TiC<sub>2</sub>O<sub>6</sub> in P2<sub>1</sub>/c, no. 14 / GW (G0W0@r2SCAN) / computed widest gap near the Fermi level 4.010 eV / computed gap between filled and empty levels 4.010 eV
Ca<sub>2</sub>MnI<sub>6</sub> in R-3, no. 148, atomically thin sheet, 2 monolayers / rVV10 / largest spin moment on one atom 4.537 μB
Sc<sub>3</sub>Hf<sub>2</sub>ZrN<sub>6</sub> in C2/m, no. 12, Sc<sub>Hf</sub><sup>0</sup> defect, calculated in a cell of 36 atoms / SOGGA11 / density of states within about 0.4 eV of the Fermi level 0.216 states/eV per atom
HfSnS<sub>2</sub>Te<sub>2</sub> in Cm, no. 8, V<sub>Sn</sub><sup>0</sup> defect (next to 2 S and 4 Te), calculated in a cell of 36 atoms / SCAN+rVV10 / density of states within about 0.4 eV of the Fermi level 0.238 states/eV per atom
Au<sub>3</sub>Al<sub>3</sub>SeS<sub>5</sub> in Cm, no. 8 / HSE06 / computed band gap 2.38 eV
hexagonal close-packed aluminium, Nb<sub>Al</sub> defect, doped with 2.08% niobium / r²SCAN / lattice constant a 2.817 Å / lattice constant c 4.637 Å / mean distance from the doped site to its 12 nearest neighbours 2.830 Å / change in volume per atom -0.258 %
La<sub>2</sub>AuCu<sub>4</sub>Sn<sub>3</sub> in C222, no. 21, Fe<sub>Cu</sub> defect (site 1 of 3), 1/12 substitution / r²SCAN / density of states within about 0.4 eV of the Fermi level 0.463 states/eV per atom / spin polarisation near the Fermi level -8.13 % / net spin moment of the cell 2.67 μB / largest spin moment on one atom 2.795 μB
PdNiAuIn in Pmmm, neutral Ni-on-In antisite, 32-atom cell, from the pure elements / PBEsol / defect formation energy 1.79 eV
Pb<sub>3</sub>SnS<sub>4</sub> in C2/m, no. 12 / HSE03 / computed band gap 0.41 eV
(010) HfZr<sub>3</sub>N<sub>2</sub> surface in Amm2, no. 38, film thickness 11.4 Å / r²SCAN / density of states within about 0.2 eV of the Fermi level 0.604 states/eV per atom
(010) Sc<sub>6</sub>PtSe<sub>5</sub> surface in C2/m, no. 12, film thickness 5.7 Å / HSE06 (remark: doubtful: it includes the strain energy of another functional's geometry) / surface energy 0.81 J/m2
(110) W<sub>8</sub>Mo surface in I4/mmm, no. 139, film thickness 20.0 Å / r²SCAN / surface energy 3.54 J/m2
(10-10) Mg<sub>2</sub>Pd<sub>3</sub>Sb surface in P-3m1, no. 164, film thickness 7.8 Å / LDA (remark: doubtful: it includes the strain energy of another functional's geometry) / surface energy 1.38 J/m2
Sn<sub>2</sub>Ge<sub>9</sub>Si in P3m1, no. 156, Ga<sub>Sn</sub> defect (site 1 of 2), 1/8 substitution / MACE-MPA-0 (machine-learned potential) / substitution energy -0.26 eV
Na<sub>6</sub>AsPS<sub>8</sub> in Pm, no. 6 / AM05 / volume 27.2 Å³/atom
Y<sub>3</sub>O in P6<sub>3</sub>22, no. 182, O<sub>i</sub><sup>0</sup> defect, in the yttrium-rich limit, using a cell of 24 atoms / HSE06 (remark: doubtful: it includes the strain energy of another functional's geometry) / defect formation energy -0.18 eV
MnAs<sub>2</sub>F<sub>12</sub>, atomically thin sheet / LDA+U / computed widest gap near the Fermi level 3.326 eV / computed gap between filled and empty levels 3.326 eV
Mg<sub>2</sub>Hg<sub>2</sub>Se<sub>3</sub>S in Pm, no. 6 / r²SCAN / bulk modulus 52 GPa
Ca<sub>3</sub>Pd<sub>2</sub>Ag in P4/mmm, no. 123 / PET-OMat-S (machine-learned potential) / shear modulus (Hill average) 19.60 GPa / Young's modulus (Hill average) 51.49 GPa / elastic constant C11 68.84 GPa / elastic constant C12 37.56 GPa / elastic constant C13 34.24 GPa / elastic constant C33 65.44 GPa
ferroelectric LiTaO3 in R3c, Be substituting for Li, 1 in 8 / HSE06 (remark: doubtful: the k-mesh, or the interpolation on it, may be too coarse) / computed widest gap near the Fermi level 4.746 eV / net spin moment of the cell 1 μB / largest spin moment on one atom 0.159 μB; vs lab value: undoped LiTaO3 (R3c): band gap = 4.7 eV
In<sub>2</sub>Ir<sub>2</sub>O<sub>7</sub> in Fd-3m, no. 227 / PET-OMat-S (machine-learned potential) / bulk modulus 176 GPa
orthorhombic YMn₂PN in Cmcm, No. 63, (100) surface plane, thickness t = 7.1 Å / HSE06 / density of states within about 0.2 eV of the Fermi level 0.284 states/eV per atom / spin polarisation near the Fermi level 14.58 % / largest spin moment on one atom 3.648 μB
CsMoTeO6 in P312, (11-20) surface, 8.0 Å film / PBEsol / surface energy 0.34 J/m2
TlZnCl3 in C2/m / PBEsol (remark: without LO-TO splitting) / top optical phonon 325 cm-1